Computed values

Formula & Symmetry & Case & Method & γ_surf [J/m2] \\
\hline
ordered Cs2TeSe1.5S0.5 & No. 6 & (021) surface & r2SCAN+rVV10 & 0.31 \\